transition-state theory on rev-vdW-DF2//r²SCAN+rVV10 run on pristine Ru(0001), reaction Hf(OtBu)4 → Hf(OtBu)3* + OtBu* (Hf(OtBu)4 = tetrakis(tert-butoxo)hafnium) at a full inhibitor layer of butylphosphonic acid (bound by BuPO3H2 → PC4H10O3* + ½ H2; 5.7 per nm²), less one molecule per cell,, 1.57 nm² slab cell, gas phase at 10 Pa (remark: not checked against measurements; a surface atom is drawn up, over an unknown barrier; from a constrained structure, not a true saddle; the reference layer relaxed to a lower form; with estimated vibrations) finished: base-10 logarithm of the unimolecular rate constant from the adsorbed state in s⁻¹ at 250 °C = -66.5